formula & symmetry & method & result \\
\hline
RbTl2Sn2Cl7 & Imm2 & r2SCAN+rVV10 & mean atoms-in-molecules (AIM) charge on Rb 0.90 e; mean atoms-in-molecules (AIM) charge on Tl 0.72 e; mean atoms-in-molecules (AIM) charge on Sn 1.30 e; mean atoms-in-molecules (AIM) charge on Cl -0.71 e \\
Sc4BSeS2 & I-4m2 & DFT (r2SCAN) & mean atoms-in-molecules (AIM) charge on Sc 1.65 e; mean atoms-in-molecules (AIM) charge on B -2.12 e; mean atoms-in-molecules (AIM) charge on Se -1.46 e; mean atoms-in-molecules (AIM) charge on S -1.51 e \\
trigonal Pd$_{2}$Y$_{3}$Zn & P-3m1 & DFT (r2SCAN) & mean atoms-in-molecules (AIM) charge on Y 1.60 e; mean atoms-in-molecules (AIM) charge on Pd -1.81 e; mean atoms-in-molecules (AIM) charge on Zn -1.18 e \\
orthorhombic chromium monogermanide & Amm2 & DFT (r2SCAN) & mean atoms-in-molecules (AIM) charge on Cr 0.55 e; mean atoms-in-molecules (AIM) charge on Ge -0.55 e \\
cubic Ba$_{3}$In$_{4}$Ir$_{4}$ & I-43m & DFT (r2SCAN) & mean atoms-in-molecules (AIM) charge on Ba 1.20 e; mean atoms-in-molecules (AIM) charge on Ir -1.01 e; mean atoms-in-molecules (AIM) charge on In 0.11 e \\
tetragonal AlGaLaPt$_{2}$ & P4/nmm & DFT (r2SCAN) & mean atoms-in-molecules (AIM) charge on La 1.66 e; mean atoms-in-molecules (AIM) charge on Pt -1.97 e; mean atoms-in-molecules (AIM) charge on Ga 0.37 e; mean atoms-in-molecules (AIM) charge on Al 1.91 e \\
tetragonal B$_{2}$Fe$_{5}$SiW$_{2}$ & P4/mbm & DFT (r2SCAN) & mean atoms-in-molecules (AIM) charge on W 0.77 e; mean atoms-in-molecules (AIM) charge on Fe -0.10 e; mean atoms-in-molecules (AIM) charge on Si 0.24 e; mean atoms-in-molecules (AIM) charge on B -0.63 e \\
monoclinic Au$_{3}$Ba$_{6}$Br$_{2}$ & C2/m & DFT (r2SCAN) & mean atoms-in-molecules (AIM) charge on Ba 1.13 e; mean atoms-in-molecules (AIM) charge on Au -1.64 e; mean atoms-in-molecules (AIM) charge on Br -0.94 e \\
murdochite-type Mg$_{6}$MnO$_{8}$ & - & r2SCAN+U & mean atoms-in-molecules (AIM) charge on Mg 1.75 e; mean atoms-in-molecules (AIM) charge on Mn 1.95 e; mean atoms-in-molecules (AIM) charge on O -1.55 e \\
triclinic C$_{15}$H$_{18}$N$_{4}$ & P-1 & r2SCAN+rVV10 & mean atoms-in-molecules (AIM) charge on C 0.09 e; mean atoms-in-molecules (AIM) charge on H 0.03 e; mean atoms-in-molecules (AIM) charge on N -0.46 e \\
tetragonal CoIn$_{8}$Mg$_{2}$ & P4/mmm & DFT (r2SCAN) & mean atoms-in-molecules (AIM) charge on Mg 1.46 e; mean atoms-in-molecules (AIM) charge on Co -0.43 e; mean atoms-in-molecules (AIM) charge on In -0.31 e \\
tetragonal GeLi & I4$_{1}$/amd & DFT (r2SCAN) & mean atoms-in-molecules (AIM) charge on Li 0.86 e; mean atoms-in-molecules (AIM) charge on Ge -0.86 e \\